DFT results

Compound	Space group	System	Functional	Largest atomic spin magnetic moment [μB]	expt.
CsInVCl6	P312	spins up-up-down-down	r²SCAN	2.464	-
hexagonal CsVCl3	P63/mmc, No. 194	-	TASK	2.743	ordered moment 1.9 μB (CsNiCl3 type, single crystal, for V, extrapolated to 0 K)
trigonal HfPtVS6	P312, No. 149	-	sX-LDA	1.944	-
trigonal NbVBr6	P-31m, No. 162	at the lattice parameters of NbVI6	HSE06+D3(BJ)	2.596	-